DFT results

crystal & space group & case & theory & result \\
\hline
Y2Nb3Ge4 & Pnma, #62 & - & r2SCAN & volume per atom 18.9 Å^3/atom \\
Bi2Cu2O2TeS & P4mm, #99 & - & r2SCAN & hole effective mass in the ab plane 0.36 mₑ; mh* (∥ c) 18 mₑ \\
Y4P2SeS & P2/m & - & r2SCAN & bare Drude plasma energy 4.71 eV; smallest principal value of unscreened ħω_p 4.18 eV; lowest plasmon energy 1.83 eV; width of the transparency window above the plasmon 0.43 eV; percentage of solar radiation absorbed by an opaque slab 52 %; luminous transmittance of a 10 nm thick film 82 % \\
C7H12O10PbS & P-1, #2 & - & r2SCAN+rVV10 & elastic modulus c24 0.9 GPa; elastic modulus c25 0.5 GPa; elastic modulus c26 1.0 GPa; elastic modulus c34 9.7 GPa; elastic modulus c35 -15.1 GPa; elastic modulus c36 -3.9 GPa \\
LaMgRuIn3 & Pmma & - & r2SCAN & N(EF) 0.50 per eV per atom \\
Rb5AuSb2 & R-3m & 121Sb Mössbauer spectrum & r2SCAN+rVV10 & Sb isomer shift relative to InSb 0.99 mm/s; Sb quadrupole coupling constant -4.99 mm/s; principal EFG component Vzz at the Sb site 11.4 ×10²¹ V/m²; quadrupole asymmetry parameter for antimony 0.00 \\
ordered Cs0.6Rb0.4H & C2/m, #12 & - & r2SCAN+rVV10 shifted to the HSE06 gap & direct optical absorption onset E_onset at 1 μm⁻¹ 3.36 eV; theoretical absorption onset relative to the band gap 0.11 eV; direct optical absorption onset E_onset at 10 μm⁻¹ 3.82 eV; 589 nm absorption coefficient due to k-conserving transitions 0.00 per μm; photovoltaic efficiency limit of a 0.5 μm film from direct optical transitions 1.8 % \\
Fr2LiAlBi2 & Ibam & - & r2SCAN+rVV10 & principal EFG component Vzz at the Al site 0.33 ×10²¹ V/m²; quadrupole asymmetry parameter for aluminum 0.25; absolute value of eQV_zz/h at the aluminum nucleus 1.17 MHz; maximum aluminum nuclear quadrupole resonance (NQR) frequency 0.347 MHz; principal EFG component Vzz at the Bi site -31.0 ×10²¹ V/m²; quadrupole asymmetry parameter for bismuth 0.12 \\
Ba2NiZn4 & I4/mmm, #139 & - & r2SCAN & volume per atom 27.0 Å^3/atom \\
YNi2In & P6_3/mmc, #194 & - & r2SCAN & nearest-neighbour Ni–In distance 2.61 Å; nearest-neighbour Y–Ni distance 2.81 Å \\
ordered W0.75Mo0.25Fe2 & P3m1, #156 & - & r2SCAN & ρ × λ (worst axis) 16.1 ×10⁻¹⁶ Ω m²; spin polarisation of the current -5 % \\
LiBaB3S6 & Cc, #9 & - & r2SCAN & principal EFG component Vzz at the Li site 0.043 ×10²¹ V/m²; quadrupole asymmetry parameter for lithium 0.86; absolute value of eQV_zz/h at the lithium nucleus 0.042 MHz; maximum lithium nuclear quadrupole resonance (NQR) frequency 0.023 MHz; principal EFG component Vzz at the Ba site -4.17 ×10²¹ V/m²; quadrupole asymmetry parameter for barium 0.83 \\